First-principles data

Calculations on the 121Sb Mössbauer parameters of Sb₃O₄F in Cc with r2SCAN meta-GGA yield a mean isomer shift against InSb of -3.93 mm/s.